titanium disilicide (Cmcm), migration of the F interstitial, at the highest saddle for diffusion in three dimensions, F next to 2 Si and 2 Ti; r²SCAN; nearest F–Si separation 1.90 Å; nearest F–Ti separation 2.06 Å; separation of the fluorine atom from the closest ideal F-neighboring silicon lattice site 1.54 Å; F hop length 2.27 Å
interstitial F at the Σ9 (221)[1-10] symmetric tilt grain boundary in fluorite CoSi2, 0.79 solute atoms per nm²; r²SCAN (remark: the solute changed the boundary's structure); shortest F-Si contact 1.69 Å; QTAIM (Bader) atomic charge of the F solute -0.94 e; expansion normal to the boundary relative to the clean boundary -0.01 Å